Calculated properties

- Al2C2Sr [P-3m1], T = 300 K: DFT-r2SCAN phonon thermal conductivity in the a direction inside one 100 nm grain 14 W/(m K), κL along b in a single 100 nm grain 14 W/(m K), intragrain lattice thermal conductivity along c for a grain size of 100 nm 4.9 W/(m K)